Simulation summary

At the Boltzmann equation in r2SCAN+U level, CrSbO₄ [Cmmm, no. 65] (remark: without scattering by spins) shows a κL,max/κL,min at 300 K from the r²SCAN+U phonon BTE of 2.17, a lattice thermal conductivity along the least conductive direction at 300 K (BTE, r2SCAN+U) of 34.80 W m-1 K-1 and an average lattice thermal conductivity at 300 K (r2SCAN+U) of 52.0 W m-1 K-1.
In experiments on FeO (wustite, Fm-3m), the thermal conductivity is 10 W/(m K) (296 K). At the Boltzmann equation in r2SCAN+U level, FeO [C2/c, no. 15] (remark: without scattering by spins) shows a κL,max/κL,min at 300 K from the r²SCAN+U phonon BTE of 1.36, a smallest principal value of the r2SCAN+U lattice thermal conductivity tensor at 300 K of 8.10 W m-1 K-1 and a Tr(κph)/3 at 300 K from the phonon Boltzmann equation at the r2SCAN+U level of 9.84 W m-1 K-1.
At the Boltzmann equation in r2SCAN+U level, CuAl₂O₄ [I4₁/amd, no. 141] (remark: without scattering by spins) shows a κL,max/κL,min at 300 K from the r²SCAN+U phonon BTE of 1.13, a lattice thermal conductivity along the least conductive direction at 300 K (BTE, r2SCAN+U) of 5.99 W m-1 K-1 and an average lattice thermal conductivity at 300 K (r2SCAN+U) of 6.25 W m-1 K-1.
According to Boltzmann equation in r2SCAN+U, Ca2CoTeO6 [P21/c] (remark: without scattering by spins) has a κL,max/κL,min at 300 K from the r²SCAN+U phonon BTE of 1.17, a lattice thermal conductivity along the least conductive direction at 300 K (BTE, r2SCAN+U) of 4.81 W m-1 K-1 and an average lattice thermal conductivity at 300 K (r2SCAN+U) of 5.10 W m-1 K-1.
According to Boltzmann equation in r2SCAN+U, Fe₂GeO₅ [P1̄, no. 2] (remark: without scattering by spins) has a κL,max/κL,min at 300 K from the r²SCAN+U phonon BTE of 1.38, a lattice thermal conductivity along the least conductive direction at 300 K (BTE, r2SCAN+U) of 7.22 W m-1 K-1, a Tr(κph)/3 at 300 K from the phonon Boltzmann equation at the r2SCAN+U level of 8.30 W m-1 K-1 and an average lattice thermal conductivity at 300 K for a grain size of 50 nm (r2SCAN+U) of 3.8 W m-1 K-1.
At the Boltzmann equation in r2SCAN+U level, CaMn₂SnO₆ [R3, no. 146] (remark: without scattering by spins) shows a κL,max/κL,min at 300 K from the r²SCAN+U phonon BTE of 1.39, a lattice thermal conductivity along the least conductive direction at 300 K (BTE, r2SCAN+U) of 5.92 W m-1 K-1 and an average lattice thermal conductivity at 300 K (r2SCAN+U) of 7.47 W m-1 K-1.
According to Boltzmann equation in r2SCAN+U, BaCuO₂ [Cmcm, no. 63] (remark: without scattering by spins) has a κL,max/κL,min at 300 K from the r²SCAN+U phonon BTE of 1.92, a lattice thermal conductivity along the least conductive direction at 300 K (BTE, r2SCAN+U) of 4.11 W m-1 K-1, a Tr(κph)/3 at 300 K from the phonon Boltzmann equation at the r2SCAN+U level of 5.61 W m-1 K-1 and an average lattice thermal conductivity at 300 K for a grain size of 20 nm (r2SCAN+U) of 2.38 W m-1 K-1.
At the Boltzmann equation in r2SCAN+U level, MgFeTi4O10 [Amm2] (remark: without scattering by spins) shows a κL,max/κL,min at 300 K from the r²SCAN+U phonon BTE of 1.21, a lattice thermal conductivity along the least conductive direction at 300 K (BTE, r2SCAN+U) of 6.80 W m-1 K-1 and an average lattice thermal conductivity at 300 K (r2SCAN+U) of 7.60 W m-1 K-1.
According to Boltzmann equation in r2SCAN+U, Mg30ZnMnO32 [P4/mmm] (remark: without scattering by spins) has a κL,max/κL,min at 300 K from the r²SCAN+U phonon BTE of 1.05, a smallest principal value of the r2SCAN+U lattice thermal conductivity tensor at 300 K of 26.7 W m-1 K-1 and a Tr(κph)/3 at 300 K from the phonon Boltzmann equation at the r2SCAN+U level of 27.59 W m-1 K-1.
According to Boltzmann equation in r2SCAN+U, MgGaCrO₄ [P4₁22, no. 91] (remark: without scattering by spins) has a κL,max/κL,min at 300 K from the r²SCAN+U phonon BTE of 1.01, a lattice thermal conductivity along the least conductive direction at 300 K (BTE, r2SCAN+U) of 48.00 W m-1 K-1 and an average lattice thermal conductivity at 300 K (r2SCAN+U) of 48.18 W m-1 K-1.
At the Boltzmann equation in r2SCAN+U level, RaAg₂MnV₂O₈ [P3̄, no. 147] (remark: without scattering by spins) shows a κL,max/κL,min at 300 K from the r²SCAN+U phonon BTE of 1.14, a lattice thermal conductivity along the least conductive direction at 300 K (BTE, r2SCAN+U) of 0.83 W m-1 K-1 and an average lattice thermal conductivity at 300 K (r2SCAN+U) of 0.906 W m-1 K-1.
According to Boltzmann equation in r2SCAN+U, CuCd₂(PO₄)₂ [P1̄, no. 2] (remark: without scattering by spins) has a κL,max/κL,min at 300 K from the r²SCAN+U phonon BTE of 1.37, a lattice thermal conductivity along the least conductive direction at 300 K (BTE, r2SCAN+U) of 3.21 W m-1 K-1, a Tr(κph)/3 at 300 K from the phonon Boltzmann equation at the r2SCAN+U level of 3.89 W m-1 K-1 and an average lattice thermal conductivity at 300 K for a grain size of 50 nm (r2SCAN+U) of 2.3 W m-1 K-1.
At the Boltzmann equation in r2SCAN+U level, ZnCr2O4 [Fd-3m] (remark: without scattering by spins) shows a κL,max/κL,min at 300 K from the r²SCAN+U phonon BTE of 1.00, a lattice thermal conductivity along the least conductive direction at 300 K (BTE, r2SCAN+U) of 46.45 W m-1 K-1 and an average lattice thermal conductivity at 300 K (r2SCAN+U) of 46.4 W m-1 K-1.
According to Boltzmann equation in r2SCAN+U, Na2CoGeO4 [Pmn21] (remark: without scattering by spins) has a κL,max/κL,min at 300 K from the r²SCAN+U phonon BTE of 2.23, a lattice thermal conductivity along the least conductive direction at 300 K (BTE, r2SCAN+U) of 6.08 W m-1 K-1 and an average lattice thermal conductivity at 300 K (r2SCAN+U) of 9.70 W m-1 K-1.
According to Boltzmann equation in r2SCAN+U, NiWO₄ [P2/c, no. 13] (remark: without scattering by spins) has a κL,max/κL,min at 300 K from the r²SCAN+U phonon BTE of 1.80, a lattice thermal conductivity along the least conductive direction at 300 K (BTE, r2SCAN+U) of 6.89 W m-1 K-1, a Tr(κph)/3 at 300 K from the phonon Boltzmann equation at the r2SCAN+U level of 9.23 W m-1 K-1 and an average lattice thermal conductivity at 300 K for a grain size of 20 nm (r2SCAN+U) of 3.78 W m-1 K-1.
According to Boltzmann equation in r2SCAN+U, FeVMoO7 [P-1] (remark: without scattering by spins) has a κL,max/κL,min at 300 K from the r²SCAN+U phonon BTE of 1.73, a lattice thermal conductivity along the least conductive direction at 300 K (BTE, r2SCAN+U) of 1.12 W m-1 K-1 and an average lattice thermal conductivity at 300 K (r2SCAN+U) of 1.51 W m-1 K-1.